First-principles data

| Formula | Space group | Method | Remark | Compression modulus [GPa] |
|---|---|---|---|---|
| Ta2VNi6Zn3 | Cmmm, No. 65 | PET-OMat-S (machine-learned potential) | - | 169 |
| Rh4Pd3PtO8 | R-3m, No. 166 | MACE-MPA-0 (machine-learned potential) | - | 129 |
| RbSe | P-62m, No. 189 | DFT (PBEsol) | - | 15 |
| Hf3Mn3GaSb2 | P-62m, No. 189 | PET-OMat-S (machine-learned potential) | - | 121 |
| RuCuGa2 | P4/mmm, No. 123 | SevenNet-l3i5 (machine-learned potential) | doubtful: it relaxed to a cell whose proportions differ from the given one's by over 8% | 109 |
| ScNb2B4 | Immm | PET-OMAD-S (machine-learned potential) | - | 217 |
| Cu3Al2Te6 | R3 | PET-OMat-S (machine-learned potential) | - | 32 |
| FeCo4 | P-6m2 | EAM (force field) | - | 175 |
| Ag2In2TeSe3 | C2, No. 5 | PET-MAD-S 1.6+D3(BJ) (machine-learned potential) | - | 47 |
| CsRbHCl | R3m, No. 160 | DFT (PBEsol) | - | 12 |
| CaRu2O6 | P-31m, No. 162 | SevenNet-0 (machine-learned potential) | - | 93 |
| MnCrIr6 | P-6m2, No. 187 | SevenNet-0 (machine-learned potential) | - | 289 |
| TiTaCo2 | P4/mmm, No. 123 | EAM (force field) | - | 145 |
| TaNb3P4 | Cm | DFT (PBEsol) | - | 207 |
| VW3CN3 | P3m1, No. 156 | DFT (PBEsol) | - | 385 |
| LaPTe | Pnma | SevenNet-l3i5 (machine-learned potential) | - | 54 |